Simulation summary

Q: What does PBEsol+DMFT give for Fe5 Ir7 (No. 65) (remark: not the ground state)?
A: The largest lasting moment of a d shell in the paramagnet is 1.743 μB, the largest instantaneous moment of a d shell is 2.388 μB and the mass enhancement of the quasiparticles is 2.780.

Q: What does PBEsol+DMFT give for the (11-20) surface of O3-NaTiS2 (R-3m) (6.9 Å film)?
A: The largest lasting moment of a d shell in the paramagnet is 0.589 μB, the largest instantaneous moment of a d shell is 1.613 μB and the mass enhancement of the quasiparticles is 1.496.

Task: estimate the PBEsol+DMFT result for a (11-20)-oriented Ag1 Co3 Ni2 surface (No. 187) (3.8 Å slab).
Answer: largest lasting moment of a d shell in the paramagnet 1.495 μB, largest instantaneous moment of a d shell 1.842 μB and mass enhancement of the quasiparticles 4.075

Q: What does PBEsol+DMFT give for the neutral point defect As_I in As1 I6 Mn1 Tl1 (No. 149) (supercell of 27 atoms)?
A: The largest lasting moment of a d shell in the paramagnet is 4.837 μB and the largest instantaneous moment of a d shell is 4.853 μB.